orthorhombic La2Pd3InGa4 (C222, no. 21), Pb_Ga center (site 1 of 3), 1 in 12; DFT-LDA; average DOS within approximately ±0.4 eV of the Fermi level: 0.560 states/eV per atom
monoclinic CaBiBS4 (C2/m, no. 12), two-dimensional structure, 1 layer; rVV10; formation enthalpy: -0.92 eV per atom